compound & space group & case & method & remark & result \\
\hline
cubic PtAl & P2$_1$3 & unsupported (100) film with a thickness of 1.22 nm, made, at 300 K, transport along the less conducting in-plane <100> axis, 10 atomic layers thick, two Al/Pt surfaces each cut 0.92 Å above the adjacent Al/Pt layer & RPBE on rescaled r2SCAN geometries & not checked against measurements & ballistic-limit G/W (chemical potential shift Δμ = -0.2 eV) 4.82 G₀/nm; ballistic-limit G/W (chemical potential shift Δμ = -0.1 eV) 4.92 G₀/nm; ballistic-limit G/W (chemical potential shift Δμ = +0.1 eV) 5.71 G₀/nm; ballistic-limit G/W (chemical potential shift Δμ = +0.2 eV) 5.44 G₀/nm \\
aqueous half-reaction [IrCl6]²⁻ + e⁻ ⇌ [IrCl6]³⁻ & - & - & ωB97M-V/SMD//B3LYP-D4 with 12 explicit outer waters & the method's mean absolute error on like measurements is 0.19 V & standard electrode potential vs SHE 1.22 V \\
CH$_2$NC on δ-Ni$_2$Si(100), Ni-terminated, in the b < a < c axis setting & - & - & rev-vdW-DF2 & - & sum of net atomic Bader charges over the adsorbate -0.34 e; change in work function due to adsorption of one adsorbate per 1.05 nm² -0.05 eV; top harmonic vibrational frequency of the adsorbed species 3019 cm⁻¹ \\
regular Si-O bond near the interface of HfO2/SiO2 on Si0.75Ge0.25(001) strained to Si & - & 0.5 Å into the amorphous SiO2 from interface 1, the upper (001) face of Si0.75Ge0.25 against SiO2, total charge 0, reaction: Si-O + NH3 → Si-NH2 + H-O & DFT-r2SCAN & one path at one site in one model; not checked against measurements & energy barrier from the initial state to the transition state 3.12 eV \\
wurtzite GaN with Sc on 8.33% of the cation sites & - & (0001) film at -3% biaxial strain, one quasi-random Ga44Sc4N48 cell & DFT-PBEsol & the same calculation in HSE06 missed its lab check & calculated bandgap energy (counting any defect levels) 2.16 eV \\
single O-for-S substitution in a freestanding 2H-MoS$_2$ monolayer strained in plane to ε$_{xx}$ = ε$_{yy}$ = +4% & - & - & rev-vdW-DF2 & not checked against measurements & formation energy for q = 0, chemical potentials from O$_2$ gas and α-S -0.89 eV \\
initially bare Ir(111), after adsorbing 15.7 S per nm² & - & reaction S(g) → S(surface), 0.76 nm² cell & r2SCAN+rVV10 & this method missed its lab check; a rebuilt layer, which a real surface needn't reach & coverage-averaged reaction energy, 0 → this coverage -4.01 eV \\
Al adatom on Al-terminated D023 Al3Zr(001) & - & bulk-terminated, minimum-surface-energy termination & RPBE + transition-state theory with r2SCAN vibrations & the same calculation in r2SCAN missed its lab check on pure metals' adatoms; this ideal face wouldn't be stable in equilibrium & lg D$_{defect}$ (D in cm²/s, 300 °C) -6.8 \\
rhombohedral RbGa$_7$ & R$\bar{3}$m & r²SCAN geometry & LAK + Boltzmann transport with a constant mean free path & the same calculation in r2SCAN missed its lab check; a component's sign depends on the scattering that is assumed; so anisotropic that a polycrystal's value can lie far from the mean & ordinary Hall effect (OHE) coefficient in a weak a-axis magnetic field at 295 K (negative for electrons) -73.5 ×10⁻¹⁰ m³/C; initial slope dρ_H/dB of the ordinary Hall resistivity at 295 K for B ∥ c (negative if electron-like) -25.9 ×10⁻¹⁰ m³/C; ordinary Hall coefficient R$_0$ in the weak-field limit at 295 K, averaged over directions (negative for electron-like carriers) -57.7 ×10⁻¹⁰ m³/C \\
LiRhAl2 & Fm-3m & r2SCAN structure & HSE06 + Boltzmann transport with a constant relaxation time & the same calculation in r2SCAN missed its lab check on Hall coefficients for a constant mean free path & initial slope dρ_H/dB of the ordinary Hall resistivity at 295 K (negative if electron-like) 0.703 ×10⁻¹⁰ m³/C \\
solid In(C17H30N3)(Me)2 (C17H30N3 has SMILES C1CCC(N=C([N-]C2CCCCC2)N2CCCC2)CC1) & - & molecular crystal, space group Pbcn, 4 formula units per primitive cell, hypothetical packing copied from the Al analogue & r2SCAN-D4//rev-vdW-DF2 & the same calculation in rev-vdW-DF2 missed its lab check on differences between like compounds; the real compound may be bridged, and far less volatile & static energy of sublimation ΔE$_{sub}$, phonons and molecular vibrations excluded 131.6 kJ mol⁻¹; latent heat of sublimation at 298 K, estimated by subtracting 2RT from the static energy 126.6 kJ mol⁻¹; change in D4 dispersion energy on sublimation (static, gas minus crystal) 92.0 kJ mol⁻¹ \\
monoclinic HfO$_2$(001)/amorphous SiO$_2$ stack & - & Si atom (bonded to 3 O at 1.70 to 1.75 Å and 1 Hf at 2.90 Å; 1.4 Å from the defect's centre; 0.6 Å into the amorphous SiO2 from the interface) at an O vacancy (charge -1; spin moment 1 μB; 0.2 Å into the monoclinic HfO2 from the interface) in a stack & PBEsol ΔSCF on HSE06 geometries & atoms' shifts narrowly missed their lab check; one small model of the interface; the frozen core made Si's shifts 12% too large in test molecules & Si 2p core-level shift in the initial-state approximation, with respect to the same atom in the absence of the defect -1.18 eV; screening part of the defect-induced Si 2p core-level shift (same atom, with vs. without the defect) -0.70 eV \\